DFT results

Task: estimate the PBE0-D3(BJ)//ωB97X-D3(BJ) result for the gas-phase dissociative ionization e⁻ + Al(CH2SiMe3)Cl2 → AlCl2 + CH2SiMe3⁺ (rearranged) + 2 e⁻ (remark: not checked against measurements).
Answer: thermodynamic threshold (T = 0 K) 9.93 eV

Task: estimate the detailed balance with unit sticking on r2SCAN+rVV10//rev-vdW-DF2 result for H2 adsorbed on Rh(111) (remark: the same calculation in rev-vdW-DF2 missed its lab check on binding energies; the slab's lower magnetic state isn't used).
Answer: base-10 logarithm of the desorption rate constant in s⁻¹ at 200 °C 7.4, base-10 logarithm of the desorption rate constant in s⁻¹ at 300 °C 8.6 and base-10 logarithm of the desorption rate constant in s⁻¹ at 400 °C 9.3

Q: What does PBE0-D3(BJ)//ωB97X-D3(BJ) give for the gas-phase dissociative electron attachment e⁻ + MoCl3(NCMe)2 → MoCl2(NCMe)2⁻ + Cl (NCMe: acetonitrile) (remark: not checked against measurements; a ground state's spin is unsure)?
A: The thermodynamic threshold (T = 0 K) is 2.92 eV.

Q: What does ωB97X-D3(BJ) give for gaseous MnS2⁺ (triplet, rearranged, cation of: manganese disulfide)?
A: The distance between the closest pair of manganese and sulfur atoms is 2.237 angstrom and the θ_S-Mn-S is 51 deg.

Q: What does r²SCAN give for Ti at the (10-12)[1-210] symmetric tilt grain boundary of hcp Ru (substituting for Ru 2.9 Å from the boundary plane, one solute atom per 0.69 nm²) (remark: this method missed its lab check)?
A: The segregation energy ΔE<sub>seg</sub> from a bulk Ru substitutional site (negative if bound) is -0.16 eV.

Q: What does optB86b-vdW on r2SCAN geometries give for Ti at a substitutional site (Ti<sub>Re</sub>) in Re [P6<sub>3</sub>/mmc] (remark: not checked against measurements)?
A: The solution energy of Ti relative to bulk Ti is 0.20 eV.

Q: What does ωB97M-V/SMD//B3LYP-D4 give for the first transition state for Sn-O bond cleavage by F⁻ in the SnO<sub>2</sub> cluster model Sn(OH)<sub>3</sub>-OSn(OH)<sub>3</sub> in water (4 further explicit waters, etchant at 1 mol/L, a path on which the metal first binds the new group; at this point: Sn-F forms and 2 H transfers)?
A: The Wiberg bond order (WBO) of the tin–oxygen bond to the leaving group is 0.39, the IAO net charge q(Sn) of the central atom is 1.94 e, the IAO atomic charge on the departing O atom is -0.84 e and the WBI of the forming Sn–F bond is 0.08.

Task: estimate the ωB97X-D3(BJ) result for gaseous Ir(OMe)⁺ (quartet, cation of: methoxoiridium).
Answer: ZPVE 1.113 eV, lowest harmonic frequency 42 cm⁻¹ and highest harmonic vibrational frequency 3169 cm⁻¹

Q: What does transition-state theory on HSE06-D3(BJ)//r2SCAN+rVV10 give for (cyclopentadienyl)tris(dimethylamido)hafnium adsorbed on a full inhibitor layer of butanoic acid (bound by nPrCOOH + OH* → C4H7O2* + H2O; 5.0 per nm²) on amorphous HfO<sub>2</sub> with 6.7×10¹⁴ OH/cm² (1.19 nm² cell, gas at 10 Pa) (remark: not checked against measurements; one patch of a glass that a learned potential made; with estimated vibrations)?
A: The log10 of the equilibrium fractional coverage of the molecular (non-dissociated) precursor state at 250 °C, ignoring its reactions is -8.7.

Task: estimate the transition-state theory on optB88-vdW//r2SCAN+rVV10 result for the reaction [C2H3O2]H* + Hf(NMe2)4 → [C2H3O2]Hf(NMe2)3* + HNMe2 (Hf(NMe2)4 = tetrakis(dimethylamido)hafnium) at a full inhibitor layer of acetic acid (bound by AcOH + OH* → C2H3O2* + H2O; 3.9 per nm²), less one molecule per cell, on amorphous Ta2O5 with 4.7 OH per nm² (1.27 nm² cell, gas at 10 Pa) (remark: not checked against measurements; one patch of a glass that a learned potential made; the slab has a lower form; with estimated vibrations).
Answer: lg(r<sub>net</sub> / s⁻¹) per site, competing pathways excluded, T = 150 °C 4.1, lg(r<sub>net</sub> / s⁻¹) per site, competing pathways excluded, T = 250 °C 3.9 and lg(r<sub>net</sub> / s⁻¹) per site, competing pathways excluded, T = 350 °C 2.5

Task: estimate the rev-vdW-DF2//r2SCAN+rVV10 result for the reaction HfCp(NMe2)3 → C11H22HfN3* + H* (by C-H scission; HfCp(NMe2)3 = (cyclopentadienyl)tris(dimethylamido)hafnium) at a full inhibitor layer of 1,3-dimethylimidazol-2-ylidene (bound by IMe → C5H7N2* + ½ H2; 3.4 per nm²), less one molecule per cell, on clean (110) surface of tungsten (1.48 nm² cell) (remark: not checked against measurements; its electronic state is in doubt).
Answer: E<sub>a</sub> from the adsorbed state 0.42 eV

Q: What does ωB97M-V//r2SCAN+rVV10 with a CCSD(T) cluster correction give for the reaction O-H* + BCl3 → O-BCl2* + HCl (first ligand exchange) on α-cristobalite SiO<sub>2</sub>(101) with 4.9 single Si-OH groups per nm² (1.63 nm² cell) (remark: r2SCAN+rVV10 missed its lab check on barriers; a lower path may exist; other bonds change too)?
A: The TS energy vs. separated reactants is -0.26 eV and the reverse barrier from the adsorbed products is 0.79 eV.